{"formula": "Rb2ZnH4", "sg": "Pnma", "xc": "HSE", "calculated bandgap [eV]": 5.2}
{"formula": "Mo1 Si1 Ta2", "sg": "P42/n", "xc": "r²SCAN", "ρ [g/cm³]": 12.40, "E_coh [eV atom⁻¹]": 6.95, "N(EF) [per eV per atom]": 0.451}
{"formula": "Ag2 Hg1 S3 Sn1 Te1", "sg": "Cm", "xc": "r2SCAN+rVV10", "magnetization M [μ_B/atom]": 0.0}
{"formula": "O9 Th1 Y5", "sg": "C2/m", "xc": "r²SCAN", "enthalpy of formation [eV atom⁻¹]": -3.8}
{"formula": "B1 Co1 V1", "sg": "Pnma", "xc": "GGA-PBEsol", "bulk modulus K [GPa]": 295}
{"formula": "La1 Mg1 O6 Pb1 Ta1", "sg": "R3", "xc": "r²SCAN", "enthalpy of formation [eV atom⁻¹]": -2.9}
{"formula": "Cu2PtI3", "sg": "Imm2", "case": "(110) surface", "xc": "r²SCAN", "specific surface energy [J m⁻²]": 0.0}
{"formula": "BaTaO3", "sg": "Pn-3", "xc": "r²SCAN", "ρ [g/cm³]": 7.97, "E_compound − E_competing phases [meV atom⁻¹]": 202, "E_coh [eV atom⁻¹]": 6.68, "N(EF) [per eV per atom]": 0.30}
{"formula": "Pt3Ag2Au4", "sg": "Cm", "case": "(100) surface", "xc": "r2SCAN+rVV10", "specific surface energy [J m⁻²]": 1.5}
{"formula": "La1 Rh1 Sn1", "sg": "P-62m", "xc": "r²SCAN", "volume [Å3/atom]": 23}
{"formula": "B1 Ba1 Li1 O3", "sg": "P213", "xc": "r²SCAN", "magnetization M [μ_B/atom]": 0.0}
{"formula": "Ga1 O2 Tl1", "sg": "P-1", "xc": "r²SCAN", "ρ [g/cm³]": 8.32, "E_compound − E_competing phases [meV atom⁻¹]": 78, "E_coh [eV atom⁻¹]": 4.14}
{"formula": "C1 Fe12 N2", "sg": "C2/c", "case": "(001) slab", "xc": "r²SCAN", "specific surface energy [J m⁻²]": 2.1}
{"formula": "Ca3 Te6 Y2", "sg": "C2/m", "xc": "HSE", "calculated smallest valence-to-conduction band separation at the same k-point [eV]": 2.11, "calculated Eg^SOC [eV]": 1.40}
{"formula": "LiSnN", "sg": "P63mc", "xc": "r2SCAN+rVV10", "ρ [g/cm³]": 5.16, "E_compound − E_competing phases [meV atom⁻¹]": 56, "E_coh [eV atom⁻¹]": 3.58}
{"formula": "NaCdInI2Br2", "sg": "Pnma", "xc": "r²SCAN", "volume [Å3/atom]": 34}
{"formula": "Ba2 Mn1 Ni2", "sg": "P-3m1", "case": "(0001) slab", "xc": "r2SCAN+rVV10", "specific surface energy [J m⁻²]": 0.3}
{"formula": "Li2BiTaO6", "sg": "R-3", "xc": "r2SCAN+rVV10", "volume [Å3/atom]": 12}
{"formula": "Cs2 F4 O3 W1", "sg": "Cmc21", "xc": "HSE", "calculated bandgap [eV]": 4.9}
{"formula": "As1 Ca1 Li1", "sg": "Pnma", "xc": "r2SCAN+rVV10", "volume [Å3/atom]": 20}
{"formula": "C1 Hf3 N4 Sc2", "sg": "Cmcm", "xc": "r²SCAN", "shear elastic modulus [GPa]": 189, "modulus of elasticity [GPa]": 452}
{"formula": "Ca1 N16 O24 U1 Zr22", "sg": "P1", "xc": "r2SCANh", "enthalpy of formation [eV atom⁻¹]": -2.9}
{"formula": "O11 S2 Si6", "sg": "C2", "xc": "HSE", "calculated bandgap [eV]": 3.3}
{"formula": "Tm5PdGe2", "sg": "Cmcm", "xc": "r²SCAN", "ρ [g/cm³]": 9.64, "E_compound − E_competing phases [meV atom⁻¹]": 20, "N(EF) [per eV per atom]": 0.32}
{"formula": "Bi2 S2 Te1", "sg": "R-3m", "xc": "HSE06+D3", "volume [Å3/atom]": 30}
{"formula": "Zr3Ir4Si4", "sg": "Immm", "xc": "r²SCAN", "ρ [g/cm³]": 11.04, "E_compound − E_competing phases [meV atom⁻¹]": 43, "E_coh [eV atom⁻¹]": 6.91, "N(EF) [per eV per atom]": 0.46}
{"formula": "In", "sg": "Cmce", "xc": "r2SCAN+rVV10", "ρ [g/cm³]": 6.75, "E_compound − E_competing phases [meV atom⁻¹]": -1, "E_coh [eV atom⁻¹]": 2.65, "N(EF) [per eV per atom]": 0.22, "measured": "In (A6, I4/mmm): density = 7.31 g/cm³ (298 K); In (I4/mmm): cohesive energy = 58 kcal/mol (298 K)"}
{"formula": "Al4 Ba1", "sg": "Imma", "xc": "r²SCAN", "vF (rms) [10⁵ m/s]": 6.54, "ωp (E ∥ a) [eV]": 5.19, "unscreened plasma frequency along b [eV]": 3.09, "ħω_p,c [eV]": 3.68}
{"formula": "Hg1 P3 Si21 Zn3", "sg": "C2/m", "xc": "r2SCAN+rVV10", "ρ [g/cm³]": 3.04, "E_coh [eV atom⁻¹]": 4.23}
{"formula": "CsZr3InSb4", "sg": "P6/mmm", "case": "(0001) surface", "xc": "r2SCAN+rVV10", "specific surface energy [J m⁻²]": 0.5}
{"formula": "CsHf6Te2Se2", "sg": "P4mm", "xc": "r2SCAN+rVV10", "volume [Å3/atom]": 27}
{"formula": "Ir1 Os1 S2 Sb1 Te1", "sg": "P21", "case": "no spin", "xc": "r2SCAN+rVV10", "enthalpy of formation [eV atom⁻¹]": -0.4}